First-principles data

NaTl3Cl4 (Pm-3m) by DFT-r2SCAN -> formation enthalpy -1.4 eV per atom
GaHgInS4 (I-4) by r²SCAN+rVV10 -> density 5.17 g/cm³, energy of cohesion 3.31 eV per atom
AsLiNbSi (P4/nmm) by DFT-r2SCAN -> volume per atom 15 Å^3/atom
AcI6Na3 (C2) by r²SCAN+rVV10 -> volume per atom 40 Å^3/atom
As2CaFe2 (I4/mmm) by DFT-r2SCAN -> formation enthalpy -0.6 eV per atom
BaBiSn2 (P4/mmm) by DFT-r2SCAN -> solar-weighted absorptance of a planar surface 23 %, localised surface plasmon Q factor (−ε_1/ε_2) for 532 nm light 1.48, reflectivity at 532 nm 77 %, light transmittance τ_v of a layer of thickness 10 nm under daylight illumination 25 %, polarization contrast in reflectance at 532 nm 3 points
vacancy-ordered double perovskite Cs2I6Pt, temperature: 300, doping: 20 by a constant relaxation time in r²SCAN with spin-orbit coupling -> n-type Seebeck coefficient S (CRTA, n = 10²⁰ cm⁻³, T = 300 K) -105 μV K⁻¹, thermopower at room temperature for hole doping of 10²⁰ cm⁻³ within the constant scattering time approximation 191 μV K⁻¹
F4K3Tl (Pm-3m) by DFT-r2SCAN -> electron density-of-states effective mass 2.05 m₀, minimum directional electron effective mass 0.74 m₀, m*_e along the heaviest axis 0.74 m₀, energy separation to the next conduction band at the CBM 1.57 eV, density of states effective mass of holes m_dh 0.59 m₀, hole effective mass in the lightest direction 0.61 m₀